Simulation summary

DD-PBE0 on HSE06 geometries run on zinc-blende GaP [F-43m], S on P's site next to S on P's site, charge +1, spin 1/2, about C2v symmetry, nucleus: P with 4 Ga at 2.32 to 2.36 Å, 6.0 Å from the atom with the most spin, mean of 2 alike (remark: this charge is never the stable one) finished: net spin on the atom (in its Voronoi cell) = 0.017 electrons
HSE06 hybrid DFT run on monoclinic hafnia, La_Hf-Al_Hf complex, charge -1, spin 1/2, about C1 symmetry, nucleus: La with 8 O at 2.23 to 3.26 Å, part of the defect, 2.47 Å from the atom with the most spin (remark: this charge is never the stable one) finished: net spin on the atom (in its Voronoi cell) = 0.013 electrons, net s spin on the atom (in its PAW sphere) = 0.002 electrons, net p spin on the atom (in its PAW sphere) = 0.008 electrons, net d spin on the atom (in its PAW sphere) = 0.002 electrons, net f spin on the atom (in its PAW sphere) = 0.002 electrons
HSE06 hybrid DFT run on monoclinic zirconium dioxide [P21/c], V_O-Nb_Zr complex, charge 0, spin 1/2, on the O site with 4 Zr at a mean 2.21 Å, about C1 symmetry, nucleus: Zr with 7 O at 2.05 to 2.27 Å, 3.57 Å from the atom with the most spin finished: net spin on the atom (in its Voronoi cell) = 0.003 electrons, net s spin on the atom (in its PAW sphere) = 0.001 electrons, net d spin on the atom (in its PAW sphere) = 0.002 electrons
r2SCAN on HSE06 geometries run on 4H-silicon carbide, interstitial hydrogen atom next to vanadium replacing silicon, 4H polytype, charge -1, spin 1/2, on the hexagonal site of Si, about Cs symmetry, nucleus: Si with 4 C at 1.87 to 1.92 Å and 1 H at 1.92 Å, 2.98 Å from the atom with the most spin, mean of 2 alike finished: net spin on the atom (in its Voronoi cell) = 0.009 electrons
HSE06 hybrid DFT run on rutile stannic oxide, In_Sn-F_O complex, charge +1, spin 1/2, about Cs symmetry, nucleus: Sn with 6 O at 2.00 to 2.17 Å, 2.17 Å from the atom with the most spin finished: net spin on the atom (in its Voronoi cell) = -0.006 electrons, net s spin on the atom (in its PAW sphere) = -0.003 electrons, net p spin on the atom (in its PAW sphere) = -0.006 electrons, net d spin on the atom (in its PAW sphere) = -0.003 electrons, net f spin on the atom (in its PAW sphere) = 0.001 electrons
HSE06 hybrid DFT run on zinc-blende InP [F-43m], C on P's site next to Cd on In's site, charge -1, spin 1/2, about C3v symmetry, nucleus: Cd with 3 P at 2.56 Å and 1 C at 2.67 Å, part of the defect, 2.67 Å from the atom with the most spin finished: net spin on the atom (in its Voronoi cell) = 0.059 electrons, net s spin on the atom (in its PAW sphere) = -0.004 electrons, net p spin on the atom (in its PAW sphere) = 0.030 electrons, net d spin on the atom (in its PAW sphere) = 0.010 electrons, net f spin on the atom (in its PAW sphere) = 0.001 electrons
HSE06 hybrid DFT run on HfSiO4 [I41/amd], Si on Hf's site next to Y on Hf's site, charge -2, spin 1/2, about C1 symmetry, nucleus: Si with 3 O at 1.70 to 1.75 Å, part of the defect and with the most spin finished: net spin on the atom (in its Voronoi cell) = 0.627 electrons, net s spin on the atom (in its PAW sphere) = 0.257 electrons, net p spin on the atom (in its PAW sphere) = 0.157 electrons, net d spin on the atom (in its PAW sphere) = 0.003 electrons
r2SCAN on HSE06 geometries run on diamond cubic Si [Fd-3m], Au on Si's site next to interstitial Na, charge -1, spin 1/2, about C1 symmetry, nucleus: Si with 4 Si at 2.35 to 2.36 Å, 3.83 Å from the atom with the most spin finished: net spin on the atom (in its Voronoi cell) = 0.028 electrons